r2SCAN predicts that Li_i in cubic TiN in Fm-3m, no. 225 has a Li Bader charge of 0.79 e, a Li magnetic moment of 0.0 μB, a defect relaxation volume of 8.1 Å^3, a nearest Li–N separation of 1.82 angstrom and a nearest Li–Ti separation of 2.09 angstrom.
r2SCAN gives an extra Li atom in amorphous GeO2 (charge +1, mean over cells' lowest sites) (remark: a learned potential made the glass) a q_Bader(Li) of 0.93 e and a total magnetic moment of 0 μB.
r2SCAN predicts that Li interstitial at the (111) intrinsic stacking fault in cubic ZnSe in F-43m, no. 216 (charge +1) has a Q_Bader(Li), lowest-energy fault site of 0.89 e, a d_NN(Li), lowest-energy fault site of 2.621 angstrom, a Q_Bader(Li), far from the fault of 0.87 e and a d_NN(Li) far from the fault of 2.472 angstrom.
r2SCAN+rVV10 predicts that one Li atom on free-standing pristine hexagonal bilayer SiO2 (where it lands) has a q_Bader(Li) of 0.72 e, a Li magnetic moment (Hirshfeld) of 0.17 μB, a total magnetic moment of 1 μB, a closest Li–O distance of 2.08 angstrom and a closest Li–Si distance of 2.70 angstrom.
r2SCAN gives Li_i at the (11-20) prismatic stacking fault (PSF) in hexagonal ZnO in P6_3mc, no. 186 (with a shift of 1/2[1-101], charge +1) a Q_Bader(Li), lowest-energy fault site of 0.90 e, a d_NN(Li), lowest-energy fault site of 1.937 angstrom, a Q_Bader(Li), far from the fault of 0.88 e and a d_NN(Li) far from the fault of 1.916 angstrom.
r2SCAN predicts that lithium on a ruthenium site at an I1-type (0001) stacking fault in hexagonal Ru in P6_3/mmc, no. 194 has a net atomic charge of Li from Bader analysis, site nearest the fault plane of 0.84 e, a nearest-neighbor distance of Li on the site nearest the fault plane of 2.674 angstrom, a Q_Bader(Li), far from the fault of 0.83 e, a d_NN(Li) far from the fault of 2.647 angstrom and a ΔV_rel at a site remote from the fault plane of -1.2 Å^3.
r2SCAN gives lithium interstitial in amorphous Si3N4 (charge +1, mean over cells) (remark: a learned potential made the glass; the guest binds to a flaw of the glass in some cells) a Bader charge of Li in the initial state of the migration of 0.89 e, a total spin moment at the initial state (IS) of the hop of 0 μB, a closest-atom distance from Li at the starting site for migration of 1.93 angstrom and a distortion energy of the amorphous matrix in the initial state of migration of 0.34 eV.
r2SCAN+rVV10 gives one Li atom on free-standing monolayer 1H-MoS2 with a 21.8° tilt boundary of pentagons and heptagons, with S-S bonds (where it lands) a q_Bader(Li) of 0.91 e, a closest Li–S distance of 2.39 angstrom and a closest Li–Mo distance of 3.07 angstrom.
r2SCAN predicts that Li replacing W at the coherent twin interface with (112) twin plane in cubic W in Im-3m, no. 229 has a net atomic charge of Li from Bader analysis, site nearest the fault plane of 0.83 e, a nearest-neighbor distance of Li on the site nearest the fault plane of 2.733 angstrom, a Q_Bader(Li), far from the fault of 0.83 e, a d_NN(Li) far from the fault of 2.753 angstrom and a ΔV_rel at a site remote from the fault plane of -2.9 Å^3.
r2SCAN gives an extra Li atom in amorphous SiO2 with one OH group per six Si (charge +1, mean over cells' lowest sites) (remark: the glass is a bond-switching model) a q_Bader(Li) of 0.92 e and a total magnetic moment of 0 μB.
r2SCAN gives lithium interstitial in amorphous TaN (relaxed from the largest voids, mean over sites) (remark: a learned potential made the glass) a Li Bader charge at the local minimum of 0.86 e, a volume of the Bader basin of Li at its resting site of 3.0 Å^3, a m_Li at the local minimum of 0.0 μB and a shortest Li–X distance (X = any atom), relaxed geometry of 1.99 angstrom.
r2SCAN predicts that Li_Al in cubic Al3Sc in Pm-3m, no. 221 has a Li Bader charge of 0.83 e, a Li magnetic moment of 0.0 μB, a defect relaxation volume of 2.1 Å^3, a nearest Li–Al separation of 2.86 angstrom and a nearest Li–Sc separation of 2.93 angstrom.
r2SCAN gives lithium interstitial in amorphous Ta3N5 (charge +1, mean over cells) (remark: a learned potential made the glass) a Bader charge of Li in the initial state of the migration of 0.90 e, a total spin moment at the initial state (IS) of the hop of 0 μB, a closest-atom distance from Li at the starting site for migration of 2.07 angstrom and a distortion energy of the amorphous matrix in the initial state of migration of 0.36 eV.
r2SCAN predicts that Li interstitial at the (0001) I2 stacking fault in hexagonal AlN in P6_3mc, no. 186 (charge +1) has a Q_Bader(Li), lowest-energy fault site of 0.82 e, a d_NN(Li), lowest-energy fault site of 1.842 angstrom, a Q_Bader(Li), far from the fault of 0.84 e and a d_NN(Li) far from the fault of 1.918 angstrom.
r2SCAN gives Li_Si in orthorhombic NiSi in Pnma, no. 62 a Li Bader charge of 0.84 e, a Li magnetic moment of 0.0 μB, a defect relaxation volume of -0.6 Å^3, a nearest Li–Ni separation of 2.38 angstrom and a nearest Li–Si separation of 2.65 angstrom.
r2SCAN gives an extra Li atom in hydrogenated amorphous carbon (a-C:H) with 36% H (charge +1, mean over cells) (remark: the glass is a bond-switching model) a Bader charge of Li in the initial state of the migration of 0.90 e, a total spin moment at the initial state (IS) of the hop of 0 μB, a closest-atom distance from Li at the starting site for migration of 2.12 angstrom and a distortion energy of the amorphous matrix in the initial state of migration of 0.06 eV.
r2SCAN gives lithium interstitial in amorphous ZrSiO4 (charge +1, mean over cells' lowest sites) (remark: a learned potential made the glass) a q_Bader(Li) of 0.92 e and a total magnetic moment of 0 μB.
r2SCAN predicts that Li_Ir in cubic Ir in Fm-3m, no. 225 has a Li Bader charge of 0.85 e, a Li magnetic moment of 0.0 μB, a defect relaxation volume of -2.6 Å^3 and a nearest Li–Ir separation of 2.70 angstrom.
r2SCAN gives an extra Li atom in amorphous La2Si2O7 (charge +1, mean over cells) (remark: a learned potential made the glass) a Bader charge of Li in the initial state of the migration of 0.90 e, a total spin moment at the initial state (IS) of the hop of 0 μB, a closest-atom distance from Li at the starting site for migration of 1.88 angstrom and a distortion energy of the amorphous matrix in the initial state of migration of 0.71 eV.
r2SCAN predicts that lithium interstitial in amorphous LaAlO3 (charge +1, mean over cells' lowest sites) (remark: a learned potential made the glass) has a q_Bader(Li) of 0.89 e and a total magnetic moment of 0 μB.
r2SCAN predicts that Li on Si's site in CoSi2 in Fm-3m has a Li Bader charge of 0.83 e, a Li magnetic moment of 0.0 μB, a defect relaxation volume of 2.1 Å^3, a nearest Li–Co separation of 2.34 angstrom and a nearest Li–Si separation of 2.67 angstrom.
r2SCAN (VASP) gives interstitial Li at the (110) antiphase boundary in cubic GaAs in F-43m, no. 216 (after sliding sideways from the ideal structure, charge +1) a Q_Bader(Li), lowest-energy fault site of 0.9 e, a minimum Li–Ga separation for the most stable site within the fault of 2.512 angstrom, a Q_Bader(Li), far from the fault of 0.9 e and a d_min(Li–As) far from the fault of 2.494 angstrom.